With DFT-PBEsol, we obtain for interstitial O at the Σ5 (210)[001] symmetric tilt grain boundary in fcc Cu (one O atom per 0.14 nm² of boundary, pulled along its normal at 0 K with the lateral lattice held, 30-site bicrystal 3.6 Å across at its narrowest with boundaries 12 Å apart) (remark: not checked against measurements; the boundary with O gave way in part first, so it may depend much on the loading steps) a change in ideal tensile strength (ITS) with respect to the undoped grain boundary of -40.5 %.